[rVV10] C₅H₈O₃ (C2/c): arithmetic mean of the Voigt and Reuss shear moduli = 6.73 GPa, Hill-averaged Young's modulus = 17.23 GPa, isotropic Poisson ratio (VRH) = 0.281
[r2SCAN] B₂Al₃As₄Sb (Imm2): arithmetic mean of the Voigt and Reuss shear moduli = 55.10 GPa, Hill-averaged Young's modulus = 136.3 GPa, isotropic Poisson ratio (VRH) = 0.237, estimated Vickers hardness (empirical correlation) = 8.320 GPa, longitudinal wave speed cL in a polycrystal = 6.083 km s⁻¹
[MACE-MPA-0 (machine-learned potential)] MnIr2Ga4 (R-3m): arithmetic mean of the Voigt and Reuss shear moduli = 32.08 GPa, Hill-averaged Young's modulus = 89.54 GPa, elastic tensor component C11 = 210.9 GPa, elastic tensor component C12 = 135.6 GPa, elastic tensor component C13 = 91.47 GPa, elastic tensor component C33 = 227.2 GPa
[PET-OMat-S (machine-learned potential)] CoNiCu3 (Fmm2), Fmm2 order: arithmetic mean of the Voigt and Reuss shear moduli = 65.35 GPa, Hill-averaged Young's modulus = 172.6 GPa, max. Γ phonon freq. (computed cell) = 276.2 cm⁻¹, E − E(I4mm ordering) = 1.375 meV atom⁻¹, isotropic Poisson ratio (VRH) = 0.321, longitudinal wave speed cL in a polycrystal = 5.249 km s⁻¹
[PET-OMat-S (machine-learned potential)] TaMoN (P4/nmm): arithmetic mean of the Voigt and Reuss shear moduli = 158.0 GPa, Hill-averaged Young's modulus = 403.6 GPa, elastic tensor component C11 = 507.5 GPa, elastic tensor component C12 = 247.1 GPa, elastic tensor component C13 = 174.6 GPa, elastic tensor component C33 = 514.8 GPa
[SevenNet-0 (machine-learned potential)] BeNa₂GeO₄ (I4̄), same cell size and shape as BeAg₂GeO₄: arithmetic mean of the Voigt and Reuss shear moduli = 40.24 GPa, Hill-averaged Young's modulus = 101.4 GPa, elastic tensor component C11 = 135.8 GPa, elastic tensor component C12 = 36.36 GPa, elastic tensor component C13 = 54.52 GPa, elastic tensor component C33 = 81.17 GPa
[EAM (force field)] W3Co4Ag (P3m1): arithmetic mean of the Voigt and Reuss shear moduli = 48.08 GPa, Hill-averaged Young's modulus = 130.7 GPa, elastic tensor component C11 = 213.8 GPa, elastic tensor component C12 = 143.9 GPa, elastic tensor component C13 = 101.2 GPa, elastic tensor component C33 = 270.6 GPa
[EAM (force field)] PdNi₆ (R3̄m): arithmetic mean of the Voigt and Reuss shear moduli = 70.18 GPa, Hill-averaged Young's modulus = 184.9 GPa, elastic tensor component C11 = 289.3 GPa, elastic tensor component C12 = 123.1 GPa, elastic tensor component C13 = 99.86 GPa, elastic tensor component C33 = 295.8 GPa
[PET-OMat-S (machine-learned potential)] Ru4Ni5Pt (Amm2): arithmetic mean of the Voigt and Reuss shear moduli = 107.4 GPa, Hill-averaged Young's modulus = 279.7 GPa, isotropic Poisson ratio (VRH) = 0.302, longitudinal wave speed cL in a polycrystal = 5.657 km s⁻¹, transverse acoustic velocity vT in polycrystalline form = 3.013 km s⁻¹, Debye temperature (elastic) = 431.5 K
[PET-OMat-S (machine-learned potential)] CuAgSn (R-3m): arithmetic mean of the Voigt and Reuss shear moduli = 20.51 GPa, Hill-averaged Young's modulus = 56.38 GPa, elastic tensor component C11 = 121.5 GPa, elastic tensor component C12 = 66.83 GPa, elastic tensor component C13 = 46.48 GPa, elastic tensor component C33 = 115.2 GPa
[MACE-MPA-0 (machine-learned potential)] Sc₄BiTe₃ (Pmmm): arithmetic mean of the Voigt and Reuss shear moduli = 28.73 GPa, Hill-averaged Young's modulus = 73.89 GPa, isotropic Poisson ratio (VRH) = 0.286, longitudinal wave speed cL in a polycrystal = 3.951 km s⁻¹, transverse acoustic velocity vT in polycrystalline form = 2.163 km s⁻¹, Debye temperature (elastic) = 242.1 K
[r2SCAN] Mg₃Zn₃Se₅Te (P3m1): arithmetic mean of the Voigt and Reuss shear moduli = 21.38 GPa, Hill-averaged Young's modulus = 56.63 GPa, elastic tensor component C11 = 84.41 GPa, elastic tensor component C12 = 41.78 GPa, elastic tensor component C13 = 33.67 GPa